First-principles data

When β-quartz silica (+0.5% uniaxial strain along [0001]) is calculated with Vashishta (force field), the strain energy is 0.057 meV/atom and the axial stress under uniaxial loading (tensile positive) is 0.297 GPa.
We ran PBE+D3(BJ) on InTaAs2Cl2 (No. 6) (+1.6% biaxial strain in the (001) plane, other dimensions held) and found that its strain energy is 2.008 meV/atom and its mean biaxial stress (tension positive) is 0.834 GPa.
We ran MACE-MPA-0 (machine-learned potential) on γ-tungsten(VI) oxide (+2.4% biaxial strain in the (100) plane) and found that its strain energy is 10.05 meV/atom and its mean biaxial stress (tension positive) is 5.251 GPa.
When Hf2ZrNbO8 (No. 25) (+2.4% biaxial strain in the (010) plane, other dimensions held) is calculated with MACE-MPA-0 (machine-learned potential), the strain energy is 15.29 meV/atom and the mean biaxial stress (tension positive) is 8.200 GPa.
We ran PET-MAD-S 1.6 (machine-learned potential) on Hf2S (P63/mmc) (+0.75% biaxial strain in the (11-20) plane) and found that its strain energy is 1.715 meV/atom and its mean biaxial stress (tension positive) is 1.812 GPa.
When KCu4Se3 (P4/mmm) (+1.2% uniaxial strain along [100]) is calculated with MACE-MPA-0 (machine-learned potential), the strain energy is 0.404 meV/atom and the axial stress under uniaxial loading (tensile positive) is 0.521 GPa.
We ran PW91 on cubic barium zirconate (No. 221) (+1.6% biaxial strain in the (110) plane) and found that its strain energy is 6.774 meV/atom and its mean biaxial stress (tension positive) is 4.526 GPa.
When wurtzite zinc oxide (+1.6% uniaxial strain along [1-100]) is calculated with MACE-MPA-0 (machine-learned potential), the strain energy is 1.126 meV/atom and the axial stress under uniaxial loading (tensile positive) is 1.828 GPa.
We ran SevenNet-l3i5 (machine-learned potential) on TiNbGa2 (No. 47) (-2.25% biaxial strain in the (001) plane) and found that its strain energy is 7.619 meV/atom and its mean biaxial stress (tension positive) is -3.369 GPa.
We ran SevenNet-l3i5 (machine-learned potential) on OsCoSb4 (No. 10) (-1% biaxial strain in the (001) plane) and found that its strain energy is 1.684 meV/atom and its mean biaxial stress (tension positive) is -1.325 GPa.
When HfZrAs4 (No. 31) (+1.5% biaxial strain in the (100) plane) is calculated with MACE-MPA-0 (machine-learned potential), the strain energy is 5.272 meV/atom and the mean biaxial stress (tension positive) is 2.892 GPa.
We ran PET-MAD-S 1.6+D3(BJ) (machine-learned potential) on Sb2Te3 (antimony(III) telluride) (No. 166) (-0.5% biaxial strain in the (0001) plane) and found that its strain energy is 0.308 meV/atom and its mean biaxial stress (tension positive) is -0.307 GPa.